Simulation summary

Pb2HfNbO6 (P4/mmm) (P4/mmm chemical order, 67% hetero-pairs) was studied in DFT-PBEsol, where its calculated bandgap equals 0.00 eV.
diindium tritelluride (Cmc21) (+1% (001) biaxial strain) was studied in HSE12, where its calculated min. direct gap equals 1.235 eV. Experiment gives unstrained In2Te3 (F-43m) a smallest direct gap of 1.14 eV (298 K).
Within DFT-HSE06, LiAgAlInS4 (I-4) (shear strain of +0.75% between the [001] and [100] directions) is found to have an electron effective mass of 0.29 m₀.
AgPdAu2In (P3m1) was studied in DFT-HSE06, where its calculated bandgap equals 0.00 eV.
AlB4N5 (I-4) (+3% uniaxial strain along [001]) was studied in DD-r²SCANH, where its calculated bandgap equals 5.84 eV.
Within WC, body-centered cubic niobium metal (-3% uniaxial deformation along [001], cell otherwise fixed) is found to have an electronic density of states near the Fermi level (within about 0.2 eV) of 1.528 states/eV per atom and an average electron speed at the Fermi level of 5.540 10⁵ m/s.
Cr7Ge (Pm-3) was studied in HISS, where its average volume per atom equals 11.3 Å^3/atom.
Within r²SCAN+D3(BJ), ZrTiTe4 (P2/m) (under uniaxial strain of -1% in the [001] direction) is found to have a maximum first-shell Ti–neighbour separation r_max of 2.793 Å and an avg. transverse strain εT of 0.216 %.
Within DFT-HSE06, Cs2TlCl5 (I4mm) is found to have a calculated bandgap of 3.62 eV.
Within DFT-r2SCAN, Sn4HgSeTe4 (I4mm) (+3% shear strain between [110] and [001]) is found to have an electronic density of states near the Fermi level (within about 0.2 eV) of 0.256 states/eV per atom, an E_strained − E_unstrained of -2.866 meV atom⁻¹ and a σ_shear of 0.019 GPa.
Mg3IrO6 (R-3) (-2% (0001) biaxial strain) was studied in DFT (LDA), where its electronic density of states near the Fermi level (within about 0.4 eV) equals 0.608 states/eV per atom.
neptunium trihydride (P-3m1) was studied in DFT-r2SCAN, where its net magnetization equals 0.00 μ_B/atom.
Nb5Fe (P4/mmm) was studied in PET-OMat-S (machine-learned potential) (remark: without LO-TO splitting), where its highest optical phonon frequency at Γ equals 237 cm-1.
Ti3Co2Au3 (P-62m) was studied in MACE-MPA-0 (machine-learned potential), where its elastic stiffness constant C44 equals 48.30 GPa, its VRH Poisson's ratio equals 0.343, its longitudinal wave velocity of the polycrystalline aggregate equals 4.408 km s⁻¹, its transverse sound velocity vt of the polycrystalline aggregate equals 2.156 km s⁻¹ and its Debye characteristic temperature from elastic data equals 290.8 K.
Within DFT-HSE06, TiVCr2N4 (Pmm2) (remark: doubtful) is found to have a max. atomic spin moment ms of 2.652 μ_B.
Within DFT-r2SCAN, rutile vanadium(IV) oxide (P42/mnm) (shear strain of +3.38% between the [110] and [001] directions) is found to have a net magnetization of 0.33 μ_B/atom.
Within MACE-MPA-0 (machine-learned potential), Ta3WC3 (R3m) is found to have a frequency of the lowest Γ-point optical mode (negative values denote imaginary frequencies) of 53.58 cm-1.
Within DFT-r2SCAN, AgAlGeS4 (I-4) (under uniaxial strain of -2% in the [001] direction) is found to have an average volume per atom of 22.6 Å^3/atom.
Within PBEsol+DMFT, CrFe5Al4 (P4/mmm) (under uniaxial strain of +2.25% in the [001] direction) is found to have a largest persistent d-electron local moment in the paramagnet of 0.601 μ_B, a max. d-shell μ_inst of 2.010 μ_B and a m*/m_band of 1.674.
Ni3Co4Al (P4/mmm) was studied in MACE-MPA-0 (machine-learned potential), where its average volume per atom equals 11.2 Å^3/atom.
Within PET-MAD-S 1.6 (machine-learned potential), Y2ZnSb4 (P-4m2) is found to have a frequency of the lowest Γ-point optical mode (negative values denote imaginary frequencies) of 58.31 cm-1.
CoIrAl (F-43m) was studied in SOGGA, where its formation enthalpy equals 0.03 eV per atom.
AlSBr (P21/m) was studied in HSE06+D3, where its average volume per atom equals 28.1 Å^3/atom.
Within rev-vdW-DF2, TaSn2Pt2Te10 (C2/m) is found to have an electronic density of states near the Fermi level (within about 0.4 eV) of 0.517 states/eV per atom.